First-principles data

Ga5AlAs6 (P3m1), Si substituting for Ga (site 3 of 5), 1 in 20 | PBE+D3 (remark: doubtful: it includes the strain energy of another functional's geometry) | substitution energy 1.05 eV
hexagonal ZrTiInN (P6̄m2, No. 187), substitutional lead on the indium site (next to 6 In and 6 Ti), on 1 of 8 sublattice sites | PET-OMAD-S (machine-learned potential) | substitution energy 0.38 eV
Sn3Si5 (Amm2), In substituting for Sn (site 2 of 3), 1 in 12 | PBEsol | substitution energy 0.20 eV
rhombohedral LaAlO₃ (R3̄c, No. 167), substitutional scandium on the aluminum site, on 1 of 8 sublattice sites | SCAN (remark: doubtful: it includes the strain energy of another functional's geometry) | substitution energy -0.39 eV
TiSTe, substitutional arsenic on the tellurium site in a sheet, on 1 of 12 sublattice sites | r2SCAN+SOC (remark: doubtful: it includes the strain energy of another functional's geometry) | substitution energy 0.70 eV
monoclinic Hf₂Si₃C₅ (Cm, No. 8), substitutional tantalum on the hafnium site (site 1 of 2), on 1 of 6 sublattice sites | WC (remark: doubtful: it includes the strain energy of another functional's geometry) | substitution energy 0.45 eV
trigonal Hg₂SSe (P3m1, No. 156), substitutional antimony on the sulfur site (site 1 of 2), on 1 of 8 sublattice sites | PBEsol | substitution energy 1.27 eV
tetragonal BeTeO₄ (I4̄, No. 82), substitutional boron on the beryllium site, on 1 of 5 sublattice sites | MACE-MPA-0 (machine-learned potential) | substitution energy -0.07 eV